Calculated properties

| Compound | Symmetry | Case | Method | Remark | Electron effective mass [m_e] |
|---|---|---|---|---|---|
| C20H10N4O2 | P-1, No. 2 | pressure: 1 GPa | r²SCAN+rVV10 | - | 1.66 |
| BaPbTe2 | P4/mmm, No. 123 | - | SCAN | - | 0.16 |
| C6H2B2F2Se4 | P-1, No. 2 | - | r²SCAN+D3(BJ) | doubtful | 1.17 |
| TeSO4 | C2/c | at 2 GPa | HSE06+D3 | doubtful | 1.44 |